Calculated properties

Crystal	Symmetry	Method	Result
cubic La3Cu3Sn2Se2 (lanthanum copper tin selenide)	I213, #199	r2SCAN	density 7.21 g/cm³; energy above competing phases 216 meV/atom; cohesive energy 4.43 eV/atom
trigonal Cs2Ca4SiAs2	P-3m1, #164	r2SCAN	density 3.03 g/cm³; cohesive energy 3.04 eV/atom
orthorhombic RbAl7O2N6	Pnma, #62	r2SCAN+rVV10	density 3.56 g/cm³; energy above competing phases 61 meV/atom; cohesive energy 5.75 eV/atom
monoclinic UW9O30 (uranium tungsten oxide)	P2/c, #13	HSE06	density 7.04 g/cm³; energy above competing phases 38 meV/atom
tetragonal YScRh2Te2 (yttrium scandium rhodium telluride)	I-42d, #122	r2SCAN+rVV10	density 7.64 g/cm³; energy above competing phases 14 meV/atom; cohesive energy 5.41 eV/atom
tetragonal Li2BaGeTe4	I-42m, #121	r2SCAN+rVV10	density 4.81 g/cm³; energy above competing phases 0 meV/atom; cohesive energy 3.46 eV/atom
(NH4)2C2O4·H2O	P21212	r2SCAN+rVV10	density 1.59 g/cm³; energy above competing phases 25 meV/atom; cohesive energy 4.16 eV/atom
hexagonal LaB3N4	P-62c, #190	r2SCAN	density 5.14 g/cm³; energy above competing phases 124 meV/atom; cohesive energy 6.54 eV/atom
rhombohedral Ge3Te4	R-3m, #166	r2SCAN+rVV10	density 6.34 g/cm³; energy above competing phases 29 meV/atom; cohesive energy 3.20 eV/atom; states at Fermi level 0.61 per eV per atom
hexagonal SmIrIn intermetallic	P63mc, #186	r2SCAN	density 11.51 g/cm³; energy above competing phases 159 meV/atom; states at Fermi level 0.68 per eV per atom
orthorhombic NiPt3Si4 (nickel platinum silicide)	Pmn21, #31	r2SCAN	density 10.93 g/cm³; energy above competing phases 6 meV/atom; states at Fermi level 0.24 per eV per atom
orthorhombic In8Ga3N11 (indium gallium nitride)	Cmc21, #36	r2SCAN	density 6.77 g/cm³; energy above competing phases 16 meV/atom; cohesive energy 3.89 eV/atom
triclinic MgMo3Se4 (magnesium molybdenum selenide)	P1, #1	r2SCAN	density 6.37 g/cm³; energy above competing phases 11 meV/atom; cohesive energy 4.37 eV/atom
triclinic Na2Y14IrO14I14Br5	P-1, #2	r2SCAN	density 4.96 g/cm³; cohesive energy 5.27 eV/atom
hexagonal Ba3O2(O2)	P63mc, #186	r2SCAN	density 4.80 g/cm³; cohesive energy 4.89 eV/atom
triclinic GdFe15InSi15O48	P1, #1	HSEsol	density 4.34 g/cm³; energy above competing phases 27 meV/atom